The (11-20) surface of C40 TaGe2 (9.1 Å thick layer) was studied in GGA-PBEsol (remark: doubtful), where its density of states N(E) averaged over approximately E_F ± 0.2 eV equals 0.342 states/eV per atom.
Within r²SCAN, the (101) surface of Mo4Rh5Zn (space group P4/mmm) (8.1 Å film) is found to have a density of states N(E) averaged over approximately E_F ± 0.2 eV of 0.835 states/eV per atom.
Within r²SCAN, YRhBi2 (space group C2/m) is found to have a density of states N(E) averaged over approximately E_F ± 0.2 eV of 0.671 states/eV per atom.
Sc2NiCu6 (space group C2/m) was studied in r²SCAN, where its density of states N(E) averaged over approximately E_F ± 0.2 eV equals 0.385 states/eV per atom.
Within HSE, the (101) surface of Ga2SnBi2 (space group I4/mmm) (11.2 Å film) (remark: doubtful) is found to have a density of states N(E) averaged over approximately E_F ± 0.2 eV of 0.410 states/eV per atom.
A 2D sheet of Zr2TaSnSe8 (space group Pm) (2-layer slab) was studied in rev-vdW-DF2, where its density of states N(E) averaged over approximately E_F ± 0.2 eV equals 0.263 states/eV per atom.
Within TASK, a (101)-oriented film of ScAgAs2 (thickness ≈ 11 Å, indices referred to the ordered cell) is found to have a density of states N(E) averaged over approximately E_F ± 0.2 eV of 0.352 states/eV per atom.
ZrV2Ru3 (space group P4/mmm) was studied in LDA, where its density of states N(E) averaged over approximately E_F ± 0.2 eV equals 0.933 states/eV per atom.
Within r2SCAN+D3(BJ), a 2D sheet of Hf2VS4Te2 (space group C2/m) (1L) (remark: doubtful) is found to have a density of states N(E) averaged over approximately E_F ± 0.2 eV of 0.270 states/eV per atom.
Ca2Ni2Ga3 (space group C2/m) was studied in GGA-PBEsol, where its density of states N(E) averaged over approximately E_F ± 0.2 eV equals 0.420 states/eV per atom.
The (1 0 0) surface of LaRhPdP2 (space group P4/nmm) (4.2 Å thick layer) was studied in GGA-PBEsol, where its density of states N(E) averaged over approximately E_F ± 0.2 eV equals 0.871 states/eV per atom.
The (10-10) surface of LaIr2PdAl4 (space group R-3m) (6.1 Å film) was studied in HSE, where its density of states N(E) averaged over approximately E_F ± 0.2 eV equals 0.434 states/eV per atom.
Within GGA-PBEsol, the (0 0 1) surface of Ta2Pt4Ni3 (space group C2/m) (22.6 Å thick layer) is found to have a density of states N(E) averaged over approximately E_F ± 0.2 eV of 0.819 states/eV per atom.
ZrWMoN2 (space group Cc) was studied in GGA-PBEsol, where its density of states N(E) averaged over approximately E_F ± 0.2 eV equals 0.448 states/eV per atom, its G_Hill equals 133.2 GPa, its E_Hill equals 348.2 GPa, its Poisson's ratio (Voigt–Reuss–Hill average) equals 0.307, its polycrystalline P-wave velocity equals 6.586 km/s and its isotropic aggregate V_S equals 3.472 km/s.
Within r2SCAN-L, Ag2CuIn4 (space group C2/m) is found to have a density of states N(E) averaged over approximately E_F ± 0.2 eV of 0.381 states/eV per atom.
Within GGA-PBEsol, the (1 0 0) surface of PdCuAsO (space group P4/nmm) (7.8 Å thick layer) is found to have a density of states N(E) averaged over approximately E_F ± 0.2 eV of 0.568 states/eV per atom.